formula; symmetry; case; functional; remark; result
1T-PtSe₂-monolayer-supported Ni3 cluster; -; most stable three-dimensional or standing geometry; r2SCAN+rVV10; -; "shortest Ni-Ni internuclear distance in the cluster 2.23 Å; shortest adsorbate–Se(surface) distance 2.27 Å; cluster net charge from Bader analysis 0.57 e; Σm_Hirshfeld over the cluster atoms (spin only) 2.3 μ_B; adhesion energy from a single-point free-cluster reference at the supported geometry (positive if bound) 3.80 eV"
the reaction CHC(O)O* → CO2* + CH* on Pt(111); -; -; harmonic transition-state theory on optB88-vdW//rev-vdW-DF2; the same calculation in rev-vdW-DF2 missed its lab check on barriers; "log10 of the forward rate constant in s⁻¹ at 200 °C 6.5; log10 of the forward rate constant in s⁻¹ at 300 °C 7.8; log10 of the forward rate constant in s⁻¹ at 400 °C 8.7; base-10 logarithm of the per-site reverse rate constant in s⁻¹ at 300 °C and unit coverages -4.6"
unpassivated clean AlSb(110) surface; -; "reaction Ga(C2H5)3(g) → Ga(C2H5)2* + C2H5* (dissociative adsorption; Ga(C2H5)2 goes to the Sb atom and C2H5 to the Al atom) at two bonded surface atoms (bare Al and bare Sb), 1.61 nm² slab cell"; r2SCAN+rVV10; not checked against measurements; "precursor-state adsorption energy before reaction (negative = bound) -1.27 eV; reaction energy ΔE, separated reactants → product -1.68 eV"
hexagonal gallium(III) nitride; -; Ga-site Zn complexed with a N vacancy defect (Zn_{Ga}–Vac_{N}), charge +1, spin 1/2, about Cs symmetry, nucleus: Ga with 3 N at 1.90 Å, with the most spin, mean of 2 alike; r2SCAN on HSE06 geometries; "this charge is never the stable one; the isotropic part lacks core polarization; in a test radical the isotropic part was over 25% off the all-electron value"; "A_iso(⁶⁹Ga) 162 MHz; axial hyperfine coupling constant b of ⁶⁹Ga (with A∥ = a + 2b) 34.5 MHz"
am-Ga₂O₃; -; "Ga atom (bonded to 5 O; 2.29 Å from the defect) at an O vacancy (charge 0; the missing O was bonded to 4 Ga; nearest metals Ga at 2.0 Å, Ga at 2.1 Å, Ga at 2.3 Å, Ga at 2.3 Å and Ga at 3.1 Å)"; LAK on r2SCAN geometries; "such values missed their lab check; a learned potential made the glass"; ⁷¹Ga NMR quadrupolar coupling parameter C_Q -19.6 MHz
BSG oxide with a 4:15 B-to-Si atomic ratio (simulation cell Si₃₀B₈O₇₂); -; one NH3 molecule, most stable site in a single supercell, center 2.08 Å from the nearest unperturbed host atom, shortest guest–host distance d(N–B) = 1.64 Å, static; r2SCAN+rVV10; the glass is a bond-switching model; "guest harm. vib. freq. (highest, glass fixed) 3520 1/cm; harmonic wavenumber ν̃ of the 2nd highest guest mode in a rigid glass matrix 3450 1/cm; harmonic wavenumber ν̃ of the 3rd highest guest mode in a rigid glass matrix 3330 1/cm; 4th highest harmonic vibrational wavenumber of the guest in the rigid glass 1650 1/cm; 5th highest harmonic vibrational wavenumber of the guest in the rigid glass 1600 1/cm; 6th highest harmonic vibrational wavenumber of the guest in the rigid glass 1370 1/cm"
β-silicon nitride; -; Si-site Os (Os_{Si}), charge +2, spin 1, about Cs symmetry, nucleus: Si with 4 N at 1.71 to 1.80 Å, 3.26 Å from the atom with the most spin, mean of 2 alike; PBEsol on HSE06 geometries; "the ground state is unsure; the isotropic part lacks core polarization"; "isotropic part of the ²⁹Si hyperfine tensor -9.09 MHz; silicon-29 dipolar hyperfine coupling constant (A∥ − A_iso)/2 -1.22 MHz"
otherwise H-terminated Si(001)-(2×1); -; reaction GeH3CH3(g) → GeH2CH3* + H* (dissociative adsorption) at neighbouring atoms of two dimers in one row (bare Si and bare Si), 2.36 nm² slab cell; RPBE//r2SCAN+rVV10; not checked against measurements; "precursor-state adsorption energy before reaction (negative = bound) 0.00 eV; reaction energy ΔE, separated reactants → product -2.09 eV"
non-crystalline In-Ga oxide of metal composition In:Ga = 1:1; -; "In atom (neighbours O at 2.10, 2.12, 2.13, 2.19, 2.22 and 2.45 Å; nearest metal Ga at 3.02 Å), non-defective cell, melt-quench realization 5"; HSE06 ΔSCF on r2SCAN geometries; "not checked against measurements; a learned potential made the glass"; In 3d core-level binding energy shift relative to the In average in the defect-free film -0.03 eV
non-crystalline Ga-Zn oxide of metal composition Ga:Zn = 1:5; -; O atom (bonded to 1 Ga and 3 Zn at 1.90 to 2.13 Å), non-defective cell, melt-quench realization 7; r2SCAN meta-GGA; "such values missed their lab check; a learned potential made the glass"; "NQCC C_Q for ¹⁷O -3.82 MHz; η (EFG) 0.65"
Pd₂Al₃; P-3m1; isolated 3 nm thick (10-10) slab, 25-atomic-layer slab, Al termination on both surfaces, 300 K, current ∥ [1-210], atomic-sphere projection; r2SCAN meta-GGA; -; fraction of the ballistic conductance carried by layer 13 from the top (Al) 0.9 %
2H-tungsten diselenide; -; Se-site N complexed with W-site Re (N_{Se}–Re_{W}), 2H polytype, at the measured lattice, charge 0, Cs symmetry, local vibrational mode: the 2nd highest of 4; DFT (PBEsol); -; harmonic frequency 571 1/cm
ScAl₇N₈; Cm; Sc-site Ce (Ce_{Sc}), chemically ordered alloy; HSE06 hybrid DFT; not checked against measurements; PL FWHM (300 K, hole capture, initial charge 0) 0.63 eV
rhombohedral bismuth(III) telluride; -; Bi-site Zn (Zn_{Bi}), each chemical potential set to the energy per atom of the pure element; HSE06 hybrid DFT; not checked against measurements; "formation energy for EF in the middle of the band gap -0.07 eV; lowest-formation-energy charge state at midgap -1 e; defect formation energy at the valence band maximum (q = -1) 0.36 eV"
zinc-blende ZnSe; -; Zn-site P (P_{Zn}), q = +1; HSE06 hybrid DFT; "from a small supercell, whose images affect the defect strongly; rough, as an atom is too loosely held to be harmonic"; stretching force constant between phosphorus and each of its 4 nearest selenium atoms 2.2 eV/Å²
the gas-phase protolysis MoO2Cl2 + CH3CH2OH → MoO2(CH3CH2O)Cl + HCl; -; -; ωB97X-D3(BJ); -; "reacting Mo-Cl bond length in reactant 1 2.24 Å; Mayer's bond order for the reacting molybdenum-chlorine bond in the first-listed reactant 1.00; Hirshfeld charge of Mo in the first reactant 0.89 e; length of the reacting H–O bond in the second reactant 0.96 Å; Mayer bond order (MBO) of the reactive H–O bond in the second reactant 0.98"